With our DFT code (LDA), we obtain for Zr on nitride planes Al·Al·Al·Al·Al·Ga·Ga·Ga·Ga·Ga on GaN at +0.5% strain, In in channel plane 3 (remark: planes in order from the GaN) a sheet density of 17.2 10¹²/cm², a mean barrier height of 1.29 eV, a least buckling of a nitride plane of 0.54 Å, a depth of the electron gas of 5.48 Å and a subband splitting of 0.905 eV.

With DFT-r2SCAN, we obtain for Ba2CsF11Pb3 in Cm a magnetic moment of 0.00 μB per atom.

Calculations on a crystal of GaAs with beryllium doping of 10^16.1 per cm³, thermally annealed at 400 °C following 750 °C growth at anion share 0.6 under hydrogen at 10^−1 bar with VASP (PBEsol) yield a log10 of the holes per cm³ of 16.50, an acceptor level of 0.0202 eV and a supersaturation of -1.50 eV.

With DFT-r2SCAN, we obtain for Si: the Si(001) surface with 6 O added, structure f8ee33 an energy from the start of -0.78 eV.

With DFT-r2SCAN, we obtain for Al3InN4 in Pmn2_1 a volume of 11.5 Å³ per atom.

Calculations on BrGdO in R-3m with r²SCAN+rVV10 yield a volume of 21.4 Å³ per atom.

Calculations on a (100)-oriented surface of BKN2Na2 in I4/mmm with r²SCAN+rVV10 yield a surface energy of 0.68 J/m².

With DFT-r2SCAN, we obtain for Yb2Th3 in P-3m1 a density of 10.61 g/cm³, an energy above competing phases of 38 meV/atom, a cohesive energy of 4.35 eV/atom and a states at Fermi level of 1.57 per eV per atom.

Calculations on F4GaTl in C2/c with DFT-r2SCAN yield an electronic permittivity by r2SCAN of 2.94.

With DFT-PBE, we obtain for ClLaSiY in P3m1 a volume of 27.5 Å³ per atom.

With DFT-PBEsol, we obtain for IrRhScSi2 in P4/nmm a magnetic moment of 0.00 μB per atom.

With DFT-r2SCAN, we obtain for Ba2Ge2Mg in P4/mbm a formation energy of -0.48 eV per atom.

Calculations on AuH2K in R-3m with DFT-r2SCAN yield a magnetic moment of 0.00 μB per atom.

With DFT-PBE, we obtain for CaGa5Sc4 in Cmcm a volume of 21.3 Å³ per atom.

With rev-vdW-DF2, we obtain for GaTeI in Pmn21 a volume of 35.0 Å³ per atom.

With DFT-r2SCAN, we obtain for Cu9K2S6 in P1 a density of 4.81 g/cm³, a cohesive energy of 3.66 eV/atom and a states at Fermi level of 0.265 per eV per atom.